Simulation summary

Within r2SCAN+U, with Pr³⁺ and U = 5 eV, BaPr2PdO5 (space group P4/mbm) (U: 5, valence: 3) is found to have a top of the occupied 4f states (r2SCAN+U) of -1.8 eV and a lowest-lying empty 4f level position calculated with r2SCAN + Hubbard U of 4.0 eV.
Within DFT (r2SCAN), the (001) face of Mg-Pd-Cd compound Mg2PdCd2 (space group I4/mmm) is found to have an E_vac − E_F of 3.86 eV.
Within hybrid DFT (HSE06), Sr3CaCl4F4 (space group P4mm) is found to have a ΔE_f of -3.38 eV per atom.
Ag2CdSnSeS3 (space group Pc) was studied in r2SCAN+rVV10, where its mass density equals 5.17 g/cm³, its E_hull (compound itself excluded from the hull) equals 20 meV per atom and its cohesive energy of the solid equals 3.31 eV per atom.
Within r2SCAN+U, the (010) monoclinic Gd2Mo3O12 surface (on: anion) is found to have an E_ads(H) on an anion of -0.37 eV.
The (110) surface of Nb5Te4 (space group I4/m) was studied in DFT (PBEsol), where its specific surface energy equals 0.50 J/m².
ZrGe2O6 (space group P-31m) was studied in DD-RSH-CAM with spin-orbit coupling, where its computed VBM–CBM gap equals 6.66 eV.
Within DFT (r2SCAN), Sc15C19 (space group P4/mnc) is found to have an elongation of the equilibrium crystal habit of 1.28, a Wulff shape flatness of 1, a percentage area of the main crystallographic form in the equilibrium habit of 36 %, a ⟨γ⟩_Wulff of 1.65 J/m², a formation energy E_f of 5 nm NPs of -0.401 eV per atom and a sphericity (Wulff construction) of 0.93.
Within DFT (r2SCAN), NiCu3 (space group Pm-3m) is found to have an elastic shear modulus of 59 GPa and an E of 159 GPa.
Within the study of a defect in HSE06 (with r2SCAN's lattice and size correction), substitutional Nb on the Bi site (NbBi) in yttrium bismuth sulfide Y3BiS6 (space group P21/m) is found to have an E_C − E_D (HSE06) of 1.30 eV, a defect acceptor ionization energy E_A − E_V calculated with HSE06 of 2.13 eV and a distance of the deepest charge transition level from the closer band edge, calculated with HSE06 of 1.30 eV.
Rb2HgSnS4 (space group C2) was studied in the study of doping limits (r2SCAN, against HSE06's band edges), where its n-type Fermi-level pinning position below the conduction band edge equals 0.778 eV.
Within a hydrogen-like model (on r2SCAN+rVV10's band mass), interstitial H (H_i) in indium tin sulfide In2SnS (space group I-42d) (remark: a hydrogen-like estimate) is found to have a distance of the deepest charge transition level from the closer band edge of 0.00 eV and an E_C − E_D of 0.00 eV.
Within DFT (r2SCAN), a neutral vacancy on the W sublattice (VW) in manganese tungsten oxide MnWO4 (space group P2/c) is found to have a total magnetic moment difference (cell with one vacancy minus perfect cell) of 0.00 Bohr magnetons.
the scandium telluride Sc4Te3 (space group Cmmm) was studied in DFT (r2SCAN), where its mass density equals 4.98 g/cm³, its E_hull (compound itself excluded from the hull) equals 189 meV per atom, its cohesive energy of the solid equals 4.25 eV per atom and its D(E_F) equals 0.28 per eV per atom.
Within DFT (r2SCAN), a neutral vacancy on the Ga sublattice (VGa) in sodium gallium telluride NaGaTe2 (space group I4/mcm) (Ga-rich) is found to have an energy of formation of 2.84 eV.
Within the study of adsorption in HSE06+D4 (starting from r2SCAN's structures), the (001) InAsTe3 surface (space group P21/m) (remark: at this coverage) is found to have a H adsorption energy (HSE06+D4) of 0.81 eV.
AcPdSi3 (space group I4mm) was studied in DFT (r2SCAN), where its {001} Wulff area fraction equals 0.0 %.
ZnSnF4 (space group C2) was studied in rev-vdW-DF2, where its cell volume per atom equals 14.7 Å3/atom.
the lanthanum neodymium hafnium oxide La3NdHf4O14 (space group R-3m) (start: HSE06) was studied in GW (G₀W₀@HSE06) (remark: 4f levels left out), where its computed VBM–CBM gap equals 6.74 eV.
Within r2SCAN+rVV10, the lithium lanthanum antimonide LiLaSb (space group P4/nmm) is found to have a mass density of 5.70 g/cm³, an E_hull (compound itself excluded from the hull) of -2 meV per atom, a cohesive energy of the solid of 3.96 eV per atom and a D(E_F) of 0.42 per eV per atom.
Within DFT (r2SCAN), the (001) tetragonal spinel Zn2GeO4 surface is found to have a valence band maximum below the vacuum level of 6.21 eV.
the indium gallium nitride InGa2N3 (space group Cmc21) was studied in hybrid DFT (HSE06), where its computed minimum vertical gap between the valence and conduction bands equals 2.20 eV.
Within r2SCAN+rVV10, Na6Hf2O7 (space group C2/c) is found to have a cell volume per atom of 12.5 Å3/atom.
Within DFT (r2SCAN), the dysprosium molybdenum selenide DyMo6Se8 (space group R-3) is found to have a ΔE_f of -0.84 eV per atom.
Within hybrid DFT (HSE06), the cadmium manganese aluminum selenide CdMnAl4Se8 (space group P-4) is found to have a computed minimum vertical gap between the valence and conduction bands of 3.19 eV.
Within r2SCAN+D4, Sb2AsSe (space group Cm) is found to have a ΔE_f of 0.00 eV per atom.
KBiTe2 (space group R-3m) was studied in DFT (r2SCAN), where its elastic shear modulus equals 17 GPa and its E equals 42 GPa.
the magnesium iron indium fluoride Mg8FeIn7F40 (space group C2) was studied in DFT (r2SCAN), where its elastic shear modulus equals 38 GPa and its E equals 100 GPa.
CaIn5O8 (space group F-43m) was studied in DFT (r2SCAN), where its elongation of the equilibrium crystal habit equals 1, its Wulff shape flatness equals 1, its percentage area of the main crystallographic form in the equilibrium habit equals 56 %, its ⟨γ⟩_Wulff equals 0.748 J/m², its formation energy E_f of 5 nm NPs equals -1.876 eV per atom and its sphericity (Wulff construction) equals 0.91.
Within DFT (r2SCAN), the (210) surface of Nb8Zn (space group I4/mmm) is found to have an E_vac − E_F of 3.86 eV.
the calcium vanadium oxide Ca2V2O7 (space group P21/c) was studied in DFT (r2SCAN), where its elastic shear modulus equals 30 GPa and its E equals 78 GPa.
Within r2SCAN+rVV10, PbCu2SiS4 (space group P3221) is found to have a ΔE_f of -0.58 eV per atom.